* the gas-phase dissociative ionization e⁻ + Rh(thd) → Rh + thd⁺ (rearranged) + 2 e⁻, thd: 2,2,6,6-tetramethyl-3,5-heptanedionato: PBE0-D3(BJ)//ωB97X-D3(BJ) (remark: not checked against measurements; a ground state's spin is unsure; an atom's spin-orbit lowering may be too small) 0 K thermochemical threshold energy 9.39 eV
* an isolated pair of neutral Si and As atoms, lowest electronic state found, relative to the separate atoms: scalar-relativistic Hartree-Fock (remark: not checked against measurements) interaction energy ΔE_int at 1.8 Å 0.723 eV, interaction energy ΔE_int at 2 Å -0.804 eV
* 2H-MoS2 (P63/mmc) with As on 2.08% of the S sites (7.7×10²⁰ cm⁻³), bulk layered crystal, periodic array of neutral dopants, at the undoped r2SCAN+rVV10 lattice, no spin-orbit coupling: HSE06 on r2SCAN+rVV10 geometries (remark: not checked against measurements) no. of itinerant holes per dopant atom 1, theoretical Eg (undoped host) 1.489 eV
* wurtzite Al₀.₇₅Sc₀.₂₅N alloyed with Y at 16.7% of the cation sites, zero stress, single Al₂₈Sc₁₂Y₈N₄₈ SQS, lowest-energy unconstrained switching path found, 48 f.u. reversed: r²SCAN (remark: not checked against measurements) ΔEsw (switching barrier) 45.0 meV per formula unit
* YB6 [Pm-3m], r2SCAN structure: r2SCAN + Boltzmann transport with a constant mean free path (remark: this method missed its lab check) ordinary RH at 295 K (low-field limit, negative if electron-like) -2.29 ×10⁻¹⁰ m³/C
* O-covered Ru(0001) (1.0 O atoms per nm² on the terrace), etch step *RuO + *O → RuO2(g) (the Ru is an adatom, and takes O from the terrace), 1.01 nm² slab cell: r2SCAN+rVV10 (remark: not checked against measurements; a structure isn't fully relaxed) ΔE to the adsorbed final state, prior to desorption 0.46 eV, reaction energy, final state the adsorbed product in its most stable form found 0.28 eV
* bare (100) face of TiN, MoCl5 adsorbed on a full inhibitor layer of HCOOH (bound by HCOOH → CHO2* + ½ H2; 5.6 per nm²), 1.78 nm² surface unit cell, gas-phase pressure of 10 Pa: transition-state theory on optB88-vdW//r2SCAN+rVV10 (remark: not checked against measurements; each molecule is taken to wait as the bound ion; the adsorbed precursor is ionized, so this holds only at about one per cell; with estimated vibrations) log10(θ) at adsorption-desorption equilibrium for the intact molecule, 400 °C, reactions ignored -3.8
* gaseous PdI2, name: palladium diiodide: binary-encounter-Bethe (BEB) theory on Hartree-Fock orbitals with an ωB97M-V threshold (remark: not checked against measurements; Hartree-Fock's electronic state may differ from DFT's) ⟨σ_ion v⟩ for Maxwellian electrons at kT_e = 2 eV 8.3e-16 m³/s, ⟨σ_ion v⟩ for Maxwellian electrons at kT_e = 3 eV 5.7e-15 m³/s, ⟨σ_ion v⟩ for Maxwellian electrons at kT_e = 5 eV 3.1e-14 m³/s, ⟨σ_ion v⟩ for Maxwellian electrons at kT_e = 10 eV 1.3e-13 m³/s